Calculated properties

crystal & system & theory & remark & surface reaction energy ΔE, each adsorbate in its own cell [eV] \\
\hline
CH3CH2OH* dissociation into CH2CH2OH* + H* on the Rh(111) surface at an acac coverage of 1.9 nm⁻² & 1.57 nm² cell, acac: acetylacetonate & rev-vdW-DF2 & not checked against measurements & -0.01 \\
reaction Al(N(CH3)2)2(acac)* → Al(N(CH3)2)(acac)* + N(CH3)2* on Al-terminated Ni2Al3(10-11) & acac: acetylacetonate & rev-vdW-DF2 & this method puts whole depositions too far uphill & -0.31 \\